First-principles data

Q: What does r2SCAN give for La12Co6Si in #204?
A: The mean spins by Hirshfeld partitioning (Co) is 0.82 μB.

Task: estimate the r2SCAN result for VCrC in P3m1.
Answer: mean spins by Hirshfeld partitioning (Cr) 0.87 μB